At the PBE+U level, GdNiSi3 (space group P2/m) shows a largest spin moment on one atom of 6.900 μB. According to PBE, Mg2NiAgSb2 (space group I-4c2) has a largest spin moment on one atom of 0.000 μB.